The (110) face of Sc2PdAl (P4/mmm) was studied in DFT-r2SCAN, where its surface energy σ equals 1.42 J m⁻².

Within DD-r²SCANH, rhombohedral NdOF (R-3m) (remark: 4f levels left out) is found to have a theoretical band gap E_g of 7.45 eV.

VO (Pmmn) was studied in r²SCAN+U+rVV10, where its maximum on-site magnetic moment equals 2.15 μB, its J_s equals 0.00 T and its FM stabilisation energy against the most favourable competing order equals -347 meV per magnetic atom.

Within DFT-r2SCAN, Al2O3 (Pna21) is found to have a bulk elastic modulus of 223 GPa. Experimentally, Al2O3 (phase not stated) has a bulk modulus of 252 GPa (300 K, isothermal).

ThFe4Al8 (I4/mmm) was studied in DFT-r2SCAN, where its density equals 5.69 g/cc, its energy above the convex hull of competing phases equals -37 meV/atom, its cohesive energy equals 4.46 eV atom⁻¹ and its Fermi-level density of states equals 0.49 per eV per atom.

Within DFT-r2SCAN, the (100) face of TmCuMo2O8 (P2/c) (remark: 4f levels left out) is found to have an ionization potential of 5.41 eV.

Within DFT-HSE06, AlGeTe3 (R-3) (carriers: holes) is found to have a smallest eigenvalue of the HSE06 hole effective mass tensor of 0.21 mₑ, an assured m*_DOS,h (HSE06) of 0.72 mₑ, a p-type Fermi surface complexity factor calculated with the HSE06 hybrid functional of 4.6, an assured p-type complexity factor at the HSE06 level of 3.8 and a smallest HSE06 direct gap between the top two valence bands near the band edge of 0.24 eV.

Within r²SCAN+rVV10, Cs3(O2)2 (Fdd2) (remark: the magnetic order is undecided) is found to have a magnetization M of 0.14 μB per atom.

Zr3Mo8SiO32 (C2) was studied in DD-r²SCANH with spin-orbit coupling, where its theoretical band gap E_g equals 4.81 eV.

Within r²SCAN+rVV10, a neutral O vacancy in Ba6YO7 (R-3) (O-rich) is found to have a defect formation enthalpy ΔH_f of 6.66 eV.

Within DFT-r2SCAN, ZnBeGe2N4 (I-4) is found to have an E_f of -0.50 eV atom⁻¹.

Au2SnTeS2 (Imm2) was studied in DFT-HSE06, where its theoretical band gap E_g equals 0.95 eV.

Within DFT-r2SCAN, Ni4CuZn3 (P4/mmm) is found to have an E_f of -0.18 eV atom⁻¹.

Within HSE06+D3, BeAl2SiN4 (I-4) is found to have an E_f of -1.46 eV atom⁻¹.

Within DFT-r2SCAN, an interstitial H atom in Ti3SiN2 (P63/mmc) is found to have a H–host binding energy for a single guest atom of -0.69 eV, an excess volume of the cell with one added H atom over the pristine cell of 1.7 Å³ and a difference in total cell magnetic moment (with minus without one interstitial H atom) of 0.00 μB.

Within DFT-r2SCAN, Hf2NbC2 (C2/m) is found to have an E_f of -0.79 eV atom⁻¹.

MgSc2Te4 (C2/m) was studied in DFT-HSE06, where its theoretical band gap E_g equals 1.11 eV.

MnZr3(P2O7)4 (P1) was studied in HSEsol (remark: the magnetic order is undecided), where its maximum on-site magnetic moment equals 2.42 μB, its J_s equals 0.06 T and its FM stabilisation energy against the most favourable competing order equals 0.0 meV per magnetic atom.

CoIr2 (Immm) was studied in DFT-r2SCAN, where its E_f equals 0.05 eV atom⁻¹.

Zn15PbSi16As16P16 (C2) was studied in r²SCANh, where its magnetization M equals 0.00 μB per atom.

CaHf(BO3)2 (R-3) was studied in r²SCAN+rVV10, where its bulk elastic modulus equals 130 GPa.

Interstitial C in scheelite-type YVO4 (I41/a) was studied in DFT-r2SCAN, where its C–host binding energy for a single guest atom equals -3.97 eV, its excess volume of the cell with one added C atom over the pristine cell equals 15.4 Å³ and its difference in total cell magnetic moment (with minus without one interstitial C atom) equals 2 μB.

Within DFT-r2SCAN, the (20-21) face of Sr2PdIn6 (P-3m1) is found to have an electron work function of 3.54 eV.

Within r²SCAN+rVV10, the (010) face of Rb2LiPO4 (Cmc21) is found to have an ionization potential of 4.03 eV.